We ran SCAN on tetragonal TiRh$_{4}$Al$_{5}$ (space group P4/mmm, tetragonal) (-0.75% (001) biaxial strain) and found that its density of states N(E) averaged over approximately E$_{F}$ ± 0.2 eV is 0.316 states/eV per atom.